Simulation summary

Q: What does PBE give for the tetragonal LaOCl (100) surface [P4/nmm] (8.3 Å thin film)?
A: The mean distance to the nearest neighbour is 2.549 Å, the distance between the film's outermost nuclei is 6.324 Å and the shortest distance between two atoms is 2.270 Å.

Task: estimate the SevenNet-0 (machine-learned potential) result for a neutral missing Si atom (v_{Si}) in rutile-type SiO2 (O-rich case, periodic cell with 24 atoms).
Answer: formation energy 6.83 eV

Task: estimate the PBE+D3(BJ) result for the B2 CsI (110) surface (15.9 Å thin film).
Answer: ionization potential 4.92 eV
As measured, CsI (Pm-3m) has an ionisation energy of 6.45 eV (photoelectric threshold).

Q: What does PBEsol give for the trigonal AlGaN2 (11-20) surface [P3m1] (9.4 Å thin film)?
A: The ionization potential is 5.87 eV.

Task: estimate the HSE06@PBE result for the (001) surface of rutile MgF2 [P42/mnm] (4.6 Å film).
Answer: calculated smallest direct gap 7.785 eV
As measured, bulk MgF2 (P42/mnm) has a band gap of 12.0 eV.

Task: estimate the PBEsol result for a film with its surfaces parallel to the (11-20) planes of AlN (slab thickness of about 11 Å).
Answer: electron affinity 2.89 eV

Q: What does revPBE give for In substituting for Sn (4-fold site) in spinel Sn3N4 [Fd-3m] (1 in 12)?
A: The largest spin moment on one atom is 0.053 μB.

Q: What does PBEsol give for hexagonal Y3Cs3N2 [P-62m]?
A: The density of states within about 0.4 eV of the Fermi level is 0.985 states/eV per atom.